{"compound": "S_Si impurity at film site 1 in wide sample 1 of the Si/a-Ti0.50Si0.50 interface (local coordination 4 Ti + 3 Si)", "method": "a tunnelling model on r2SCAN (VASP, unrelaxed)", "common logarithm of the specific contact resistance ρc in Ω·cm²": -9.34}
{"compound": "C for Si in the film (site 11, with 7 Ti and 2 Si as neighbours) at a contact of amorphous Ti0.50Si0.50 on Si, sample 7", "method": "a tunnelling model on HSE06 with spin–orbit coupling", "common logarithm of the specific contact resistance ρc in Ω·cm²": -8.94}
{"compound": "As replacing Si in atomic layer 2 of the interface between amorphous Ti0.50(Si,Ge)0.50 and Si0.5Ge0.5 (site 3, coordinated to 2 Ge and 2 Si, wide sample 6)", "method": "a tunnelling model on r2SCAN (VASP, relaxed)", "common logarithm of the specific contact resistance ρc in Ω·cm²": -9.09}
{"compound": "sample 11 of the a-Ti0.50(Si,Ge)0.50/Si0.5Ge0.5 contact stack with P-for-Ge substitution in the amorphous layer (site 3, local environment: 1 Ti, 3 Ge)", "method": "a tunnelling model on r2SCAN (VASP, relaxed)", "common logarithm of the specific contact resistance ρc in Ω·cm²": -8.80}
{"compound": "Sb-doped a-Ti0.50Si0.50/Si contact (sample 11, dopant on Si site 1 in plane 4, with 4 Si neighbors)", "method": "a tunnelling model on r2SCAN (VASP, relaxed, k points: 4, spin orbit: False)", "common logarithm of the specific contact resistance ρc in Ω·cm²": -9.45}
{"compound": "wide sample 9 of the contact of amorphous Ti0.50(Si,Ge)0.50 on Si0.5Ge0.5 with Ge replaced by Ga at plane 2, site 5 (3 Ge and 1 Si neighbours)", "method": "a tunnelling model on r2SCAN (VASP, relaxed, force limit: 0.01)", "common logarithm of the specific contact resistance ρc in Ω·cm²": -9.22}
{"compound": "In_Si defect with 2 Ti and 3 Si in its coordination shell at site 1 in plane 1 of the Si/a-Ti0.50Si0.50 junction (wide sample 1)", "method": "a tunnelling model on r2SCAN (VASP, unrelaxed, spin orbit: False)", "common logarithm of the specific contact resistance ρc in Ω·cm²": -8.44}
{"compound": "As for Si in plane 4 (site 4, with 4 Si as neighbours) at a contact of amorphous Ti0.50Si0.50 on Si, sample 9", "method": "a tunnelling model on HSE06 with spin–orbit coupling", "common logarithm of the specific contact resistance ρc in Ω·cm²": -9.47}
{"compound": "In for Si in plane 4 (site 1, with 4 Si as neighbours) at a contact of amorphous Pt0.50Si0.50 on Si, sample 1", "method": "a tunnelling model on r2SCAN (VASP, relaxed, k points: 6, spin orbit: False)", "common logarithm of the specific contact resistance ρc in Ω·cm²": -9.11}
{"compound": "Se_Si impurity at film site 2 in wide sample 4 of the Si/a-Ti0.50Si0.50 interface (local coordination 5 Ti + 2 Si)", "method": "a tunnelling model on HSE06 with spin–orbit coupling", "common logarithm of the specific contact resistance ρc in Ω·cm²": -9.25}
{"compound": "substitutional sulfur impurity at the amorphous-Hf0.50Si0.50-on-Si contact (sample 4, atomic plane 1, Si site 3, first shell of 1 Hf and 4 Si)", "method": "a tunnelling model on r2SCAN (VASP, relaxed)", "common logarithm of the specific contact resistance ρc in Ω·cm²": -9.31}